DFT results

[harmonic transition-state theory on RPBE//rev-vdW-DF2] elementary step AlHI2* → AlHI* + I* at the Al/Co-terminated (110) surface of CoAl (remark: the barrier may be too low, as DFT didn't follow the whole path): log10 of the backward rate constant in s⁻¹ (300 °C, per site at unit coverages) = 4.0, log10 of the reaction probability per collision from the gas (300 °C) = 0.0
[harmonic transition-state theory on optB88-vdW//rev-vdW-DF2] the reaction SiCl3N(C(CH3)(NCH3))(CH3)* → SiCl2N(C(CH3)(NCH3))(CH3)* + Cl* on Si-terminated MnP-type RhSi(011) (axes b < a < c) (remark: the same calculation in rev-vdW-DF2 missed its lab check on barriers; the saddle is mainly another motion than the bond's breaking): log10 of the backward rate constant in s⁻¹ (300 °C, per site at unit coverages) = -6.4, log10 of the reaction probability per collision from the gas (300 °C) = 0.0
[harmonic transition-state theory on r2SCAN+rVV10//rev-vdW-DF2] elementary step Zn(C2H5)2* + * → Zn(C2H5)* + C2H5* on Rh(111) (remark: the same calculation in rev-vdW-DF2 missed its lab check on barriers; it probably has a faster way to split; no saddle, as the path falls straight to the products; the slab's lower magnetic state isn't used; a reactant or product has no intact minimum): log10 of the backward rate constant in s⁻¹ (300 °C, per site at unit coverages) = 4.8
[harmonic transition-state theory on optB88-vdW//rev-vdW-DF2] elementary step CNH2(ads) → NH2(ads) + C(ads) on tetragonal MoSi2(112) with Si termination (remark: the same calculation in rev-vdW-DF2 missed its lab check on barriers; the surface itself rearranges): log10 of the backward rate constant in s⁻¹ (300 °C, per site at unit coverages) = -0.4
[harmonic transition-state theory on r2SCAN+rVV10//rev-vdW-DF2] dissociation of Mo(NH3)Br4* into MoBr4* and NH3* on Mo/N-terminated β-Mo2N(001) (remark: the same calculation in rev-vdW-DF2 missed its lab check on barriers; may include the slab's own magnetism; the program warned about an electronic state; no saddle was found on the path): log10 of the backward rate constant in s⁻¹ (300 °C, per site at unit coverages) = 1.8
[harmonic transition-state theory on RPBE//rev-vdW-DF2] surface reaction MoF_ad → Mo_ad + F_ad on C/Mo(110) (C precoverage 8.9 atoms nm⁻²), lateral cell area: 1.12 nm² (remark: the surface itself rearranges; the layer rearranges into a lower form than its reference; the layer has a lower arrangement that the search missed; the barrier may be too high, as the path starts above the reactants' lowest state; the layer rearranges into a higher form than its reference, and a lower one may exist; may include a further rebuilding of the surface; the barrier may be too low, as DFT didn't follow the whole path): log10 of the backward rate constant in s⁻¹ (300 °C, per site at unit coverages) = 0.9
[harmonic transition-state theory on RPBE//rev-vdW-DF2] the reaction SiHCl3* → SiCl3* + H* on Co(0001) (remark: the path may rise further; it probably has a faster way to split; only an estimate, as no saddle converged; further bonds break past the saddle): log10 of the backward rate constant in s⁻¹ (300 °C, per site at unit coverages) = -5.4, log10 of the reaction probability per collision from the gas (300 °C) = -16.0
[harmonic transition-state theory on optB88-vdW//rev-vdW-DF2] WO2Cl* → WOCl* + O* on the Si-terminated tetragonal WSi2(112) surface (remark: the same calculation in rev-vdW-DF2 missed its lab check on barriers; the surface itself rearranges; the saddle has no imaginary mode on a rigid slab): log10 of the backward rate constant in s⁻¹ (300 °C, per site at unit coverages) = 3.4